According to r²SCAN, an O atom (of a hydroxyl; neighbours Zn at 2.04 Å (which has 4 O), In at 2.29 Å (6 O), In at 2.45 Å (6 O); H at 0.986 Å; 0.99 Å from the defect) at interstitial H (charge -1; as a hydroxyl; nearest metals Zn at 2.4 Å, Ga at 2.7 Å, In at 2.8 Å, In at 2.9 Å and Zn at 3.3 Å) in InGaZnO4 in the amorphous state (remark: not checked against measurements; a learned potential made the glass; metals trap two of the electrons, and in HSE06 such forms are almost never as stable as charge +1; includes a lasting rearrangement of the glass; without the cell's charged background, about 0.2 eV higher per unit of positive charge; with the core hole its sign may differ) has an O 1s binding energy shift in the initial-state approximation, relative to the O mean in the pristine film of 0.30 eV and a defect-induced initial-state shift in the O 1s binding energy of the same atom of 0.96 eV.